Simulation summary

At the hybrid DFT (HSE06) level, O vacancy in monoclinic HfO2(010) stack with TiN(001) electrodes and 3.7 extra O per nm² (in monoclinic HfO2, 7.0 Å from the outermost electrode layer at interface 1, site with 4 Hf nearest neighbours, areal density 9.4×10¹³ cm⁻²) (remark: one site in one model; includes a wider rearrangement of the stack; a lone defect's would differ; not checked against measurements) shows a formation energy at the electrode's Fermi level (against O2 molecules) of 6.25 eV, a scavenging energy to move this site's O into the electrode (negative if favourable) (on an inner site of the electrode's N, which is pushed towards the interface or into it) of 7.27 eV, a scavenging energy to move this site's O into the electrode (negative if favourable) (in a vacancy of N that the electrode already has) of 2.44 eV and an energy to move this site's O to the nearer interface (negative if favourable) of 4.09 eV.
According to DFT (r2SCAN), an O vacancy in a stack of monoclinic ZrO2(010) sandwiched between TiN(001) electrodes (in monoclinic ZrO2, 4.6 Å from the outermost electrode layer at interface 1, site with 3 Zr nearest neighbours, areal density 9.2×10¹³ cm⁻²) (remark: one site in one model; includes another atom's leaving its site; not checked against measurements) has a formation energy at the electrode's Fermi level (against O2 molecules) of 5.79 eV, a scavenging energy to move this site's O into the electrode (negative if favourable) (on an inner site of the electrode's N in its middle plane, which is pushed towards the interface or into it) of 7.27 eV, a scavenging energy to move this site's O into the electrode (negative if favourable) (in a vacancy of N that the electrode already has) of 1.21 eV and an energy to move this site's O to the nearer interface (negative if favourable) of 0.25 eV.
At the LAK level, an O vacancy in a stack of amorphous Al2O3 between Mo(110) electrodes with 6.2 more O per nm² (1.2 Å from the electrode's outer plane at interface 2, at a site bonded to 1 Al + 3 Mo, 8.9×10¹³ per cm²) (remark: one site in one model; not checked against measurements) shows a formation energy at the electrode's Fermi level (against O2 molecules) of 4.17 eV, a scavenging energy to move this site's O into the electrode (negative if favourable) (between the electrode's inner atoms) of 3.15 eV and an energy to move this site's O to the nearer interface (negative if favourable) of 0.11 eV.
According to hybrid DFT (HSE06), interstitial H in a stack of orthorhombic Hf0.5Zr0.5O2 between TiN(111) electrodes with 5.6 more O per nm² (8.1 Å from the electrode's outer plane at interface 1, in the orthorhombic Hf0.5Zr0.5O2, 6.3×10¹³ per cm²) (remark: one site in one model; run without spin; only one void was searched; not checked against measurements) has a formation energy at the electrode's Fermi level (against H2 molecules) of 0.05 eV.